ordered MgSe₀.₂S₀.₈ [I4/mmm] / r2SCAN / mass per unit volume: 3.00 g/cc / E_hull (compound itself excluded from the hull): 13 meV per atom / cohesive energy per atom: 3.91 eV per atom
Ag₄(SO₄)Se [P2₁3] / r2SCAN / electronic contribution to the dielectric constant from r2SCAN: 6.29
Sc8OsPt2 [C2/m], (20-1) surface / r2SCAN / work function: 3.32 eV
Fe₃Al₂Si₃ [P1̄] / r2SCAN / magnetic moment per atom: 0.00 μB/atom
AgCdInS₃ [Cm] / r2SCAN+rVV10 / heat of formation: -0.61 eV per atom
Na₂ZnSiO₄ [Pc] / r2SCAN / B0: 85 GPa
TeO3 [R-3c], (10-10) surface / r2SCAN+rVV10 / surface energy per unit area: 1.67 J/m²
D024 TiPd₃ [P6₃/mmc] / G0W0@r2SCAN / G0W0 electron lifetime at 2 eV: 2.86 fs / λ_IMFP of electrons at an energy of 2 eV (G0W0): 1.2 nm / λ_IMFP of electrons at an energy of 5 eV (G0W0): 1.1 nm / hot-hole lifetime at 2 eV (G0W0): 11.8 fs / inelastic mean free path (IMFP) of 2 eV holes from G₀W₀: 2.6 nm
MgNi2F6 [P42/mnm] / r2SCAN+U / heat of formation: -2.82 eV per atom
Ti2Mo [I4/mmm], (001) surface / r2SCAN / work function: 3.41 eV
SrLaTa₂O₃N₃ [P1] / Boltzmann equation in r2SCAN / relative coherence contribution to the lattice thermal conductivity at room temperature (BTE, r2SCAN): 25.69 % / ratio of largest to smallest principal lattice thermal conductivity at room temperature from the phonon Boltzmann equation at the r²SCAN level: 1.24 / minimum over directions of the lattice thermal conductivity κl at room temperature from r2SCAN Boltzmann transport: 2.39 W/m·K / mean fractional phonon linewidth at room temperature from r²SCAN Boltzmann transport calculations: 2.86 % / κl,avg at room temperature (r²SCAN): 2.71 W/m·K
wurtzite MgSe / r2SCAN+rVV10 / r2SCAN-BTE κl ∥ a at room temperature: 21.99 W/m·K / BTE-calculated b-direction phonon thermal conductivity κph at room temperature in r2SCAN: 21.99 W/m·K / lattice contribution to the c-axis thermal conductivity at room temperature from Boltzmann transport theory at the r2SCAN level: 25.99 W/m·K / thermal-conductivity-weighted median phonon mean free path at room temperature from r2SCAN BTE calculations: 80.0 nm / isotopically pure average lattice thermal conductivity at room temperature (r2SCAN, BTE): 25.52 W/m·K / fractional four-phonon contribution to the inverse lifetime of heat-carrying phonons at room temperature from Boltzmann transport theory at the r2SCAN level: 19.5 %